Computed values

crystal	symmetry	system	functional	result
TlNa₂PO₄	I-42m, tetragonal	S_O, 1-in-16 replacement	DFT-HSE06	theoretical max. energy gap near EF 4.181 eV; theoretical ε(lowest unoccupied) − ε(highest occupied) 4.181 eV
TiZrSe₂Te₂	P2/m, monoclinic	-	rVV10	ΔHf -0.96 eV per atom
Al₅Cu₄Ru	Cm, monoclinic	Ru_Al (q = 0) (next to 5 Al, 5 Cu and 1 Ru), cell size N_atoms = 30	r2SCAN+SOC	average DOS within approximately ±0.4 eV of the Fermi level 0.377 states/eV per atom
(010) Zn₃CdS₃Te surface	Cm, monoclinic	5.9 Å thin film	DFT-r2SCAN	electron affinity χ 3.39 eV
(110) Ni₃Ir surface	P4/mmm, tetragonal	9.2 Å thin film	DFT (LDA)	net magnetic moment μ 0.43 μB/atom
Sc₃Y₃MgSe₈	R-3m, rhombohedral	Va_Y (q = 0), cell size N_atoms = 30	DFT-r2SCAN	mean outward NN displacement Δr around the defect 0.004 Å; largest host-atom relaxation distance 0.081 Å
Bi2SiO5	Cmc21	-	r2SCAN0	theoretical max. energy gap near EF 5.159 eV; theoretical ε(lowest unoccupied) − ε(highest occupied) 5.159 eV
B2 MnPd	Pm-3m	Pb substituting for Mn, 1 in 16	DFT-PBEsol	ΔE_sub 0.27 eV